Q: What does LDA give for SnPb2SiP4 [I-4] (remark: doubtful: it relaxed to a cell whose proportions differ from the given one's by over 8%)?
A: The harmonic mean of the directional hole effective masses is 0.560 mₑ, the elastic stiffness c11 is 121.5 GPa, the elastic stiffness c12 is 65.14 GPa, the elastic stiffness c13 is 41.10 GPa and the elastic stiffness c33 is 42.93 GPa.

Task: estimate the WC result for lanthanum stannate pyrochlore (-2% uniaxial deformation along [001]).
Answer: harmonic mean of the directional hole effective masses 1.005 mₑ

Q: What does LDA give for C5H5N3Te [P-1] (remark: doubtful)?
A: The harmonic mean of the directional hole effective masses is 2.624 mₑ.

Task: estimate the r2SCAN result for ZnCdSSe [R3m] (+3.38% shear deformation between [1-100] and [0001]).
Answer: harmonic mean of the directional hole effective masses 0.375 mₑ, strain energy per atom 1.456 meV atom⁻¹ and shearing stress (τ) 0.580 GPa

Task: estimate the LDA result for C13H9BrN2O2Se [P21/c] (remark: doubtful).
Answer: harmonic mean of the directional hole effective masses 6.018 mₑ

Q: What does r2SCAN give for TiMnO4 [P21/c] (+2% biaxial strain in the (001) plane, other dimensions held)?
A: The harmonic mean of the directional hole effective masses is 2.334 mₑ, the maximum local spin moment is 2.786 Bohr magnetons, the strain energy per atom is 11.99 meV atom⁻¹ and the mean in-plane stress σ∥ (positive = tensile) is 9.873 GPa.

Task: estimate the PBEsol result for LuSeO3F [P-1] (-0.5% isotropic strain within the (001) plane).
Answer: harmonic mean of the directional hole effective masses 1.951 mₑ

Q: What does WC give for Hg3Zn3S5Se [P1]?
A: The harmonic mean of the directional hole effective masses is 0.222 mₑ.

Task: estimate the HSE06+D3(BJ) result for C6H8O4 [P1] (at 4 GPa) (remark: doubtful).
Answer: harmonic mean of the directional hole effective masses 4.486 mₑ

Q: What does WC give for pyrite platinum pernitride?
A: The harmonic mean of the directional hole effective masses is 0.277 mₑ.

Q: What does PBEsol give for Ga2AsPO6 [R3m]?
A: The harmonic mean of the directional hole effective masses is 3.592 mₑ.

Task: estimate the TASK result for the barium thallium niobium oxide Ba2TlNbO6 [R-3] (remark: doubtful).
Answer: harmonic mean of the directional hole effective masses 0.699 mₑ

Task: estimate the rVV10 result for C4H12F4O2S2Sn2 [P-1] (at 4.5 GPa).
Answer: harmonic mean of the directional hole effective masses 3.240 mₑ

Q: What does r2SCAN give for the rubidium manganese bromide Rb2MnBr4 [Fmmm]?
A: The harmonic mean of the directional hole effective masses is 1.718 mₑ and the maximum local spin moment is 4.467 Bohr magnetons.

Q: What does r2SCAN give for Ag3CuY4Te8 [P-4] (remark: doubtful)?
A: The harmonic mean of the directional hole effective masses is 3.463 mₑ.

Q: What does rev-vdW-DF2 give for GaSeBr7 [Pc] (+1% uniaxial deformation along [100]) (remark: doubtful)?
A: The harmonic mean of the directional hole effective masses is 3.009 mₑ.

Task: estimate the PBEsol result for PbSbSe2I [C2/m].
Answer: harmonic mean of the directional hole effective masses 0.519 mₑ

Task: estimate the r2SCAN+D3(BJ) result for carbon tetrafluoride (CF4) [Cmc2_1] (at 2 GPa) (remark: doubtful).
Answer: harmonic mean of the directional hole effective masses 5.598 mₑ

Q: What does PBEsol give for the francium cesium gold selenide FrCsAu6Se4 [C2/m] (+0.8% isotropic strain within the (010) plane)?
A: The harmonic mean of the directional hole effective masses is 0.428 mₑ, the strain energy per atom is 0.211 meV atom⁻¹ and the mean in-plane stress σ∥ (positive = tensile) is 0.167 GPa.

Q: What does optB88-vdW give for C2HBr5 [Pnma] (at 1.5 GPa)?
A: The harmonic mean of the directional hole effective masses is 2.011 mₑ.

Q: What does r2SCAN give for the cesium vanadium chloride CsVCl6 [F-43m] (remark: doubtful)?
A: The harmonic mean of the directional hole effective masses is 2.374 mₑ.

Task: estimate the PBEsol result for AuNaCaGeS4 [C2].
Answer: harmonic mean of the directional hole effective masses 0.881 mₑ

Q: What does r2SCAN+D3(BJ) give for C2H6Se6 [P2_1/c] (-1% uniaxial deformation along [010])?
A: The harmonic mean of the directional hole effective masses is 1.857 mₑ, the strain energy per atom is 0.023 meV atom⁻¹ and the uniaxial stress (tension positive) is -0.101 GPa.

Q: What does PBEsol give for tetragonal scheelite bismuth vanadate (-3% strain along [001], no Poisson relaxation)?
A: The harmonic mean of the directional hole effective masses is 1.060 mₑ, the strain energy per atom is 6.919 meV atom⁻¹ and the uniaxial stress (tension positive) is -6.063 GPa.

Q: What does TASK give for Lu2CCl2 [R-3m] (at 3 GPa) (remark: doubtful)?
A: The harmonic mean of the directional hole effective masses is 1.014 mₑ.

Q: What does rVV10 give for C12H24N2S2 [P-1] (at 4.5 GPa)?
A: The harmonic mean of the directional hole effective masses is 4.996 mₑ.

Q: What does HLE16 give for Co4P4Se3S [R3]?
A: The harmonic mean of the directional hole effective masses is 0.383 mₑ.

Q: What does PBEsol give for lithium nitrate (LiNO3) [R-3c] (+1.5% uniaxial deformation along [1-100]) (remark: doubtful)?
A: The harmonic mean of the directional hole effective masses is 3.485 mₑ.

Task: estimate the PBEsol result for NaNbWO6 [P-421m] (+1% biaxial strain in the (001) plane, other dimensions held).
Answer: harmonic mean of the directional hole effective masses 4.207 mₑ, strain energy per atom 2.272 meV atom⁻¹ and mean in-plane stress σ∥ (positive = tensile) 3.188 GPa

Task: estimate the PBEsol result for the potassium barium bismuth oxide KBa2BiO5 [Immm] (-1% isotropic strain within the (010) plane) (remark: doubtful).
Answer: harmonic mean of the directional hole effective masses 1.744 mₑ

Q: What does PBEsol give for strontium nitride (Sr3N2) [C2/m] (+3% uniaxial deformation along [100])?
A: The harmonic mean of the directional hole effective masses is 1.407 mₑ, the strain energy per atom is 1.706 meV atom⁻¹ and the uniaxial stress (tension positive) is 0.850 GPa.

Q: What does r2SCAN+D3(BJ) give for AgSbS16F6 [C2/c] (at 2 GPa)?
A: The harmonic mean of the directional hole effective masses is 2.218 mₑ.